{"compound": "clean tungsten (110) surface", "system": "reaction Hf(NMe2)4 → Hf(NMe2)3* + NMe2* (Hf(NMe2)4 = tetrakis(dimethylamido)hafnium) at a full inhibitor layer of 1-hexene (bound by BuCHCH2 → C6H11* + ½ H2; 3.4 per nm²), less one molecule per cell,, 10 Pa gas pressure, 1.48 nm² cell", "method": "transition-state theory on r2SCAN+rVV10", "remark": "not checked against measurements; the product can fall back, so it assumes a further step that takes 1 s; with estimated vibrations", "log10(r_net / s⁻¹) per site at 150 °C, competing reactions neglected": -28.0, "log10(r_net / s⁻¹) per site at 250 °C, competing reactions neglected": -26.5, "log10(r_net / s⁻¹) per site at 350 °C, competing reactions neglected": -25.3}
{"compound": "a-SiO2 slab with 4.1 surface OH per nm²", "system": "reaction O-[C3H9Si]* + GaCl3 → O-GaCl2* + [C3H9Si]Cl at a full inhibitor layer of (dimethylamino)trimethylsilane (bound by SiMe3(NMe2) + H* → SiC3H9* + C2H7N; 2.8 per nm²), 10 Pa gas pressure, 1.45 nm² cell", "method": "transition-state theory on rev-vdW-DF2//r2SCAN+rVV10", "remark": "not checked against measurements; one patch of a glass that a learned potential made; the slab has a lower form; with estimated vibrations", "log10(r_net / s⁻¹) per site at 150 °C, competing reactions neglected": -13.3, "log10(r_net / s⁻¹) per site at 250 °C, competing reactions neglected": -10.9, "log10(r_net / s⁻¹) per site at 350 °C, competing reactions neglected": -9.3}
{"compound": "hydroxylated monoclinic HfO2(-111), with 2.3 terminal OH and 2.3 bridging OH per nm²", "system": "reaction [C6H5N]H* + Ru(EtCp)2 → [C6H5N]Ru(EtCp)* + EtCpH (Ru(EtCp)2 = bis(ethylcyclopentadienyl)ruthenium) at a full inhibitor layer of aniline (bound by aniline + OH* → C6H6N* + H2O; 4.6 per nm²), 1.31 nm² cell, gas at 10 Pa", "method": "transition-state theory on rev-vdW-DF2//r2SCAN+rVV10", "remark": "not checked against measurements; from a constrained structure, not a true saddle; the final products' energy is unknown; with estimated vibrations", "log10(r_net / s⁻¹) per site at 150 °C, competing reactions neglected": -120.1, "log10(r_net / s⁻¹) per site at 250 °C, competing reactions neglected": -97.4, "log10(r_net / s⁻¹) per site at 350 °C, competing reactions neglected": -81.9}
{"compound": "clean TiN(100) surface", "system": "reaction [C2H6N]* + Ru(cymene)(chd) → [C2H6N]Ru(cymene)* + chd (Ru(cymene)(chd) = (1,3-cyclohexadiene)(p-cymene)ruthenium) at a full inhibitor layer of bis(dimethylamino)dimethylsilane (bound by SiMe2(NMe2)2 → SiC4H12N* + C2H6N*; 1.1 per nm²), 10 Pa gas pressure, 1.78 nm² cell", "method": "transition-state theory on rev-vdW-DF2//r2SCAN+rVV10", "remark": "not checked against measurements; a spectator ligand has slipped on or left its metal; from a constrained structure, not a true saddle; with estimated vibrations", "log10(r_net / s⁻¹) per site at 150 °C, competing reactions neglected": -29.0, "log10(r_net / s⁻¹) per site at 250 °C, competing reactions neglected": -24.0, "log10(r_net / s⁻¹) per site at 350 °C, competing reactions neglected": -20.5}
{"compound": "clean copper (111) surface", "system": "reaction [C8H20NSi]* + Ru(EtCp)2 → EtCp* + [C8H20NSi]Ru(EtCp)* (Ru(EtCp)2 = bis(ethylcyclopentadienyl)ruthenium) at a full inhibitor layer of butyl(dimethylamino)dimethylsilane (bound by SiMe2(nBu)(NMe2) → SiC8H20N* + ½ H2; 1.3 per nm²), 10 Pa gas pressure, 1.48 nm² cell", "method": "transition-state theory on r2SCAN+rVV10", "remark": "not checked against measurements; an unconfirmed saddle; the product can fall back, so it assumes a further step that takes 1 s; with estimated vibrations", "log10(r_net / s⁻¹) per site at 150 °C, competing reactions neglected": -32.3, "log10(r_net / s⁻¹) per site at 250 °C, competing reactions neglected": -28.6, "log10(r_net / s⁻¹) per site at 350 °C, competing reactions neglected": -26.0}